compound	system	method	remark	result
a-SiO2 with OH:Si = 1:6 (Si36O75H6 cell)	one NH3 molecule, at one cell's bottleneck, in a ring of 11 Si and 11 O atoms, centred 2.21 Å from the nearest atom of the undisturbed glass, closest contact H to O 2.02 Å	r2SCAN+rVV10	the glass is a bond-switching model; a lower path may be missing	jump length across the barrier 1.7 Å; maximum host-atom displacement between the endpoints of the migration step 1.4 Å; barrier height of that single hop above the higher of its two minima, at coarser numerical settings 0.01 eV; single-hop migration barrier from the deeper site (coarser settings) 0.69 eV
fluorinated MgO(111), with 13.1 bridging F per nm², after adsorbing 1.1 HF per nm²	0.92 nm² cell	r2SCAN+rVV10	-	number of broken back bonds per cell 0